Q: What does r2SCAN+rVV10 give for the (102) surface of In2Ge2Te in I41/amd?
A: The workfunction is 4.62 eV.

Task: estimate the DFT-r2SCAN result for the (1 1 4) facet of ZrFe3Co8Al4 in P4/mmm.
Answer: workfunction 4.56 eV

Task: estimate the DFT-r2SCAN result for the (1 2 1) facet of Ta2CoB2 in Immm.
Answer: workfunction 4.19 eV

Q: What does DFT-r2SCAN give for the (1 0 3) facet of Mn4Cu in I4/mmm?
A: The workfunction is 3.98 eV.

Q: What does DFT-r2SCAN give for the (2 0 1) facet of Mn4ZnGa3 in P4/mmm?
A: The workfunction is 4.49 eV.

Task: estimate the DFT-r2SCAN result for the (10-1) surface of FeSi in P21/c.
Answer: workfunction 4.61 eV

Task: estimate the DFT-r2SCAN result for the (1 1 0) facet of TiMn2C in I4/mmm.
Answer: workfunction 4.43 eV

Q: What does r2SCAN+D4 give for the (3 3 1) facet of Li2CdGe in Fm-3m?
A: The workfunction is 3.59 eV.

Q: What does DFT-r2SCAN give for the (3 1 -1) facet of Mg2Mn2C3 in C2/m?
A: The workfunction is 3.64 eV.

Q: What does DFT-r2SCAN give for the (0 1 3) facet of YThCrCoSi4 in Pmmn?
A: The workfunction is 4.35 eV.

Q: What does DFT-r2SCAN give for the (0 1 0) facet of Fe3Co4 in C2/m?
A: The workfunction is 4.85 eV.

Task: estimate the DFT-r2SCAN result for the (100) surface of cubic Laves phase YCo2 in Fd-3m.
Answer: workfunction 3.09 eV

Q: What does DFT-PBEsol give for the (102) surface of CrCoAl2 in P4/mmm?
A: The workfunction is 4.61 eV.

Task: estimate the DFT (LDA) result for the (1 0 1) facet of Co3Ni4Pt in P4/mmm.
Answer: workfunction 5.11 eV

Q: What does DFT-r2SCAN give for the (2 1 0) facet of Cr4TcMn5H10 in P4/m?
A: The workfunction is 3.96 eV.

Task: estimate the r2SCAN+rVV10 result for the (1 0 0) facet of CoNbTe2 in P21/c.
Answer: workfunction 4.50 eV

Q: What does DFT-r2SCAN give for the (1 2 1) facet of Zr4Ru in I4/m?
A: The workfunction is 4.01 eV.

Task: estimate the r2SCAN+rVV10 result for the (010) surface of Ge4Te in Cmcm.
Answer: workfunction 4.35 eV

Q: What does DFT-r2SCAN give for the (112) surface of tetragonal Fe2B in I4/mcm?
A: The workfunction is 4.02 eV.
Measurements on Fe2B (I4/mcm) find a work function of 3.3 eV.

Q: What does DFT-r2SCAN give for the (1 1 0) facet of TiTaMn6 in Fm-3m?
A: The workfunction is 3.98 eV.

Task: estimate the DFT-r2SCAN result for the (110) surface of Rh2RuO6 in P42/mnm.
Answer: workfunction 6.23 eV

Q: What does DFT-r2SCAN give for the (211) surface of Au in Fm-3m?
A: The workfunction is 5.08 eV.
When Au (Fm-3m) is measured, the work function is 5.31 eV (photoelectric).

Q: What does r2SCAN+rVV10 give for the (011) surface of InSn3Sb in Imma?
A: The workfunction is 4.28 eV.

Task: estimate the DFT-r2SCAN result for the (11-22) facet of EuGe2-type SrGe2.
Answer: workfunction 3.12 eV

Task: estimate the DFT-r2SCAN result for the (1 1 2) facet of TiFeAl2 in I4/mmm.
Answer: workfunction 4.45 eV

Q: What does DFT-PBEsol give for the (110) surface of Ca6CoPd8Si3 in C2/m (no spin)?
A: The workfunction is 3.43 eV.

Q: What does DFT-r2SCAN give for the (105) surface of Ni2Pd3 in I4/mmm?
A: The workfunction is 4.77 eV.

Q: What does DFT-r2SCAN give for the (1 3 0) facet of W4Al in I4/m?
A: The workfunction is 3.94 eV.

Q: What does DFT-r2SCAN give for the (11-22) facet of SrSn2 in P-3m1?
A: The workfunction is 3.39 eV.

Q: What does DFT-r2SCAN give for the (221) surface of MgCu in Pm-3m?
A: The workfunction is 3.83 eV.

Q: What does DFT-PBEsol give for the (1 1 0) facet of HfSn in P213?
A: The workfunction is 4.46 eV.

Q: What does DFT-r2SCAN give for the (10-10) facet of Mn3Al10 in P63/mmc?
A: The workfunction is 4.52 eV.